| crystal | space group | method | result |
|---|---|---|---|
| orthorhombic GeIr(011) slab | Pnma | DFT (r2SCAN) | surface energy 1.43 J/m2 |
| orthorhombic N₂OTa₂ | Cmc2₁ | DFT (r2SCAN) | energy of formation -1.83 eV/atom |